1. otherwise clean silicon (001)-(2×1) surface, reaction PH2* → PH* + H* (decomposition of an adsorbed fragment; the group's H moves to a surface Si atom that is three or more bonds from its site, and its P atom bonds to a surface Si atom that is bonded to its site) at neighbouring atoms of two dimers in one row (Si-PH2 and Si-H), 2.36 nm² cell: transition-state theory on rev-vdW-DF2//r2SCAN+rVV10 (remark: r2SCAN+rVV10 missed its lab check on barriers; a state with two lone dangling bonds may have a lower, spin-polarized form; the reference surface isn't in its lowest form) log10[k(400 °C)/s⁻¹] 8.0, log10[k(600 °C)/s⁻¹] 8.9, log10[k(800 °C)/s⁻¹] 9.5, log10[k(1000 °C)/s⁻¹] 9.9
2. amorphous Al2O3 bearing 7.2 fluorine atoms per square nanometer, reaction aniline → NHPh* + H* (by N-H scission), 1.11 nm² cell: HSE06-D3(BJ)//r2SCAN+rVV10 (remark: r2SCAN+rVV10 missed its lab check on barriers; includes a rearrangement of the surface; one patch of a glass that a learned potential made; the slab has a lower form) activation energy Ea referenced to the adsorbed state 1.91 eV
3. aqueous cleavage of the Si-O bond of SiF3-OB(OH)3⁻ (a cluster model of borosilicate glass) by acid hydrolysis with H3O⁺, 3 further explicit waters, etchant at 1 mol/L, associative path: B3LYP-D4/C-PCM (remark: this method missed its lab check) Gibbs free energy increase at 25 °C between the two points that define the ωB97M-V barrier 28.1 kJ/mol
4. amorphous In-Ga-Zn oxide (In:Ga:Zn = 1:4:1), Ga atom (bonded to 4 O at 1.81 to 1.94 Å), defect-free, quenched sample 1: r2SCAN with semicore states (remark: such values missed their lab check; a learned potential made the glass) ⁷¹Ga quadrupolar coupling constant C_Q 27.8 MHz
5. Ge_W in the outermost atomic layer of W(110): rev-vdW-DF2 z(Ge) − z(top atoms of clean surface) 0.32 angstrom, off-site relaxation distance of germanium 0.32 angstrom, d_min(Ge–W) 2.78 angstrom, Bader charge of the germanium atom -0.39 e, maximum relaxation distance of any host atom 0.04 angstrom
6. the aqueous cleavage of the Si-O bond of Si(OSiH3)(CH3)2-OSiH3 (a cluster model of a low-k organosilicate) by H3PO4, 3 further explicit waters, etchant at 1 mol/L, direct path with no adduct: PBE0-D3(BJ)/SMD//B3LYP-D4 (remark: this method missed its lab check; the change with temperature is unreliable) log10 of the per-bond transition state theory rate in s⁻¹ at 80 °C in 1 M etchant -2.8, log10 of the per-bond transition state theory rate in s⁻¹ at 160 °C in 1 M etchant -1.9
7. fluorinated monoclinic HfO2(-111) surface (18.3 F/nm²), O atom (bonded to H and C; donating an H bond to F) of intact adsorbed HCOOH, coverage 0.76 per nm²: r2SCAN+rVV10 (remark: the surface is metastable, as it has a lower form; a bond of the surface opens) O-H bond distance 1.00 angstrom, O-C bond distance 1.29 angstrom, H···acceptor distance of the hydrogen bond donated to F 1.57 angstrom, vertical distance above the highest heavy atom of the adsorbate-free surface 1.5 angstrom
8. AlN(0001), with NH2 on three in four of the top Al atoms and NH3 on the rest, reaction N-H* + HfCp2Cl2 → N-Hf(C5H5)2Cl* + HCl (HfCp2Cl2 = dichlorobis(cyclopentadienyl)hafnium), 1.00 nm² cell, gas at 10 Pa: transition-state theory on rev-vdW-DF2//r2SCAN+rVV10 (remark: this method missed its lab check on sticking probabilities; a higher saddle may lie on the way; an upper limit; the polar slab has an unscreened field) Arrhenius activation energy of the reaction from the adsorbed state at 250 °C 1.71 eV, log10 of the forward rate constant from the adsorbed state (s⁻¹) at 250 °C -4.1, log10 of the reaction probability per surface collision at 250 °C -17.5
9. polar orthorhombic (Pca21) HfO2 with Ti on 6.25% of the cation sites, clamped to the polar phase's (001) plane at -2% biaxial strain, in its own lowest orientation, one quasi-random Hf30Ti2O64 cell: r2SCAN+rVV10 crystal volume per cation-sublattice site 32.83 Å^3, average in-plane stress (positive = tensile, negative = compressive) -0.3 GPa
10. one Mo atom on free-standing monolayer 1H-MoS2 with a vacancy of one Mo and all its six S neighbours: r2SCAN+rVV10 (remark: not checked against measurements; the empty opening is metastable; leaving the opening costs more) trans-sheet penetration energy barrier measured from the as-landed position 0.55 eV
11. reaction HI* + O* → OH* + I* on Si-terminated hexagonal MoSi2(10-11): optB88-vdW//rev-vdW-DF2 (remark: the same calculation in rev-vdW-DF2 missed its lab check) activation energy relative to the separately adsorbed reactants 0.13 eV
12. amorphous indium-gallium oxide (1:5 In:Ga), O atom (bonded to 2 In and 1 Ga; 3.04 Å from the defect) at interstitial H (charge -1; as H on metal; nearest metals Ga at 1.6 Å, Ga at 2.0 Å, Ga at 2.4 Å, In at 3.1 Å and Ga at 3.2 Å): r2SCAN (remark: such values missed their lab check; a learned potential made the glass; usually not the lowest form at this charge) ¹⁷O quadrupolar coupling constant C_Q 5.14 MHz, quadrupolar asymmetry parameter ηQ 0.81
13. isolated ZnO(11-20) slab of 10 cation planes built from the P6_3mc wurtzite phase, with 1 HCl taken up on each face per 29 Å² cell: LDA on r2SCAN+rVV10 geometries (remark: not checked against measurements) surface energy σ (mean of both faces, relative to the crystal and free HCl at 0 K) 0.08 J/m2, 0 K formation energy E_form relative to wurtzite bulk (P63mc) and HCl(g) 15.1 meV per cation, ΔE_ads per HCl vs. the bare slab (exothermic if negative) -2.062 eV
14. gaseous TeCl(NH2)⁻, doublet, anion of: amidochlorotellurium: ωB97X-D3(BJ) internuclear separation R(Te–Cl) 2.796 angstrom, internuclear separation R(Te–N) 2.086 angstrom, angle subtended at Te by Cl and N 160 °
15. aqueous hydrolysis step [MoOF(OH)3]⁻ + H2O → [MoOF(OH)4]²⁻ + H⁺: ωB97M-V/C-PCM//B3LYP-D4 with no outer waters and a literature proton hydration energy (remark: the same calculation in ωB97M-V/SMD missed its lab check) acidity constant pK_a at 25 °C 20.3
16. Pca2₁ ZrO2 with 6.25% Ge on the cation sites, (111) film at +1% biaxial strain, one quasi-random Zr30Ge2O64 cell: r2SCAN+rVV10 effective coordination number of Ge 5.5, mean Ge bond length 1.917 angstrom, effective coordination number of Zr 6.4, mean Zr bond length 2.136 angstrom, effective coordination number of O 3.2, mean O bond length 2.117 angstrom
17. CF2Cl + H⁻ channel of DEA to gaseous CHF2Cl: PBE0-D3(BJ)//ωB97X-D3(BJ) (remark: not checked against measurements) minimum energy thermochemically required for the reaction at 0 K 3.53 eV
18. amorphous Si3N4 with 4.3 NH2 and 4.3 NH per nm², carrying the product of N-H* + Ru(EtCp)(dmpd) → N-Ru(EtCp)* + Hdmpd, H2 adsorbed, 1.16 nm² cell, gas at 10 Pa: transition-state theory on ωB97M-V//r2SCAN+rVV10 (remark: not checked against measurements; includes a rearrangement of the surface; one patch of a glass that a learned potential made; the precursor's own reaction is doubtful; the reference surface relaxed to a lower form; the slab has a lower form) log10 of the equilibrium site occupancy (fraction of sites) by the intact molecule at 250 °C, neglecting reactions -8.5
19. bare Al(111), W atom (in F5W; bonded to 5 F, and to 2 Al of the surface) of reacted WF6 (split into F5W (on Al) and F (on Al)), coverage 0.91 per nm²: PBEsol ΔSCF on r2SCAN+rVV10 geometries (remark: its lab check passed, but had no case like this; its calibration, in a metal, may not carry over; other products may be lower; less sure for a transition metal in a compound) EB(W 4f7/2) (EF = 0, calibrated to one experimental line) 32.97 eV
20. a shorted capacitor of tetragonal (P4mm) PbZr0.5Ti0.5O3 (001) between IrO2-ended SrIrO3(001) electrodes, 17 cation planes thick, ending in PbO, ordered alloy, cubic perovskite SrIrO3 strained to fit the film, abrupt single-domain model, planes counted from the interface that the polarization points away from: r2SCAN+rVV10 (remark: not checked against measurements) layer-resolved out-of-plane cation–anion polar shift (cation layer 1) 0.37 angstrom, layer-resolved out-of-plane cation–anion polar shift (cation layer 2) 0.31 angstrom, layer-resolved out-of-plane cation–anion polar shift (cation layer 3) 0.42 angstrom, layer-resolved out-of-plane cation–anion polar shift (cation layer 4) 0.32 angstrom, layer-resolved out-of-plane cation–anion polar shift (cation layer 5) 0.43 angstrom, layer-resolved out-of-plane cation–anion polar shift (cation layer 6) 0.32 angstrom
21. InP [F-43m, cubic], 1/6[11-2](111) slip, in the glide set: r2SCAN (remark: not checked against measurements) γ_usf with in-plane atomic positions held fixed and relaxation along the plane normal 1105 mJ/m², fractional slip displacement at the energy maximum, relaxed only along the plane normal 0.5, theoretical shear strength from the maximum slope of the γ-surface slip path, with relaxation only perpendicular to the slip plane 14.97 GPa, generalized stacking fault energy (GSFE) at the end of the slip path, relaxed only normal to the fault plane 23.1 mJ/m²
22. CH3CH(a) → CH3(a) + CH(a) on the iridium (211) surface: optB88-vdW//rev-vdW-DF2 (remark: not checked against measurements) reaction energy E_rxn, non-interacting separate adsorbates -0.22 eV
23. N on C's site with added H near the interface of SiO2 on 4H-SiC(11-20), 2.4 Å into the 4H-SiC from interface 1: HSE06 (remark: one site in one model; shallow levels aren't counted; the passivant doesn't stay bonded at the defect; its depth differs with its charge) q(EF = E_VBM), 4H-SiC 2 e, thermodynamically stable charge state with the Fermi level at the 4H-SiC CBM 0.00 e
24. (010) surface of antipolar orthorhombic (Pbca) Hf0.5Zr0.5O2, long axis a, bare, lowest termination found: r2SCAN+rVV10 (remark: not checked against measurements) surface energy 2.09 J/m²
25. AsGa [F-43m, cubic], As primary knock-on atom (PKA), bonded to 4 Ga, 144-atom cell at 0 K, kicked about 3° off [111], 68° from pointing at a bonded neighbour, on a line that passes 2.1 Å from the Ga atom 4.2 Å ahead, one trajectory after a recoil of 11.9 eV: PBEsol on r2SCAN geometries (remark: not checked against measurements) stored energy of the relaxed damage 5.75 eV
26. wz-Al0.67Sc0.33N with a cation-site Y concentration of 8.33%, (0001) film at -3% biaxial strain, one quasi-random Al28Sc16Y4N48 cell, lowest unconstrained path found for polarization reversal in 48 formula units: r2SCAN+rVV10 (remark: not checked against measurements) energy barrier to polarisation reversal, ΔEb 69.1 meV per formula unit
27. RhH⁺ formation from gas-phase Rh(O)H (e⁻ + Rh(O)H → RhH⁺ + O + 2e⁻): r2SCAN-D4//ωB97X-D3(BJ) (remark: not checked against measurements) minimum energy thermochemically required for the reaction at 0 K 12.85 eV
28. the first transition state in the aqueous cleavage of the Si-C bond of Si(CH3)2(OH)-CH3 (a cluster model of a low-k organosilicate) by water, 3 further explicit waters, in pure water, dissociative path; at this point: Si-C breaks and 3 H transfers: B3LYP-D4/C-PCM Si-C bond distance (bond to the leaving group) 2.060 angstrom, imaginary frequency magnitude 1243 cm^-1
29. cubic Laves phase HfZn2: r2SCAN+rVV10//rev-vdW-DF2 (remark: not checked against measurements) ΔEf -0.30 eV per atom
30. Al(CH3)3* dissociation to Al(CH3)2* and CH3* on the Al-terminated θ-CuAl2(001) surface at a precoverage of 4.1 CH3 nm⁻², 1.46 nm² cell: r2SCAN+rVV10//rev-vdW-DF2 (remark: the same calculation in rev-vdW-DF2 missed its lab check on clean surfaces' barriers; the saddle has no imaginary mode on a rigid slab; the surface itself rearranges) apparent activation energy relative to the gas-phase reactant -1.10 eV, transition-state energy relative to that on the clean surface, both referenced to the gas phase -0.06 eV
31. amorphous In2O3, defect-free: LAK on r2SCAN geometries (remark: such values missed their lab check, which had only other elements; a learned potential made the glass) ¹¹⁵In ⟨abs(C_Q)⟩ (mean over 4 quenched cells) 195 MHz, mean absolute ¹¹⁵In quadrupolar coupling constant C_Q (minimum of 4 quenched samples) 189 MHz, average absolute indium-115 quadrupole coupling constant C_Q (largest of 4 quenched samples) 197 MHz, scatter (1σ) of the mean size of the quadrupole coupling C_Q of ¹¹⁵In (over 4 quenched samples) 4 MHz
32. MFM capacitor at 0 V (ferroelectric: Pca21 HfO2 (111), both electrodes: Si-terminated CoSi2 (111)), 6 cation planes thick, fluorite-type CoSi2 strained to fit the film, abrupt single-domain model, polarization counted from cubic fluorite: PBEsol with a finer k-mesh on r2SCAN+rVV10 geometries (remark: the same calculation in HSE06 missed its lab check; the electrode is strained by up to 5.3%) electron SBH at the interface on the tail side of the polarization vector 1.53 eV, electron Schottky barrier height with polarization pointing toward the interface 1.79 eV, Φp (P pointing away from the interface) 2.85 eV, φBp at the interface where P points from the film into the electrode 2.59 eV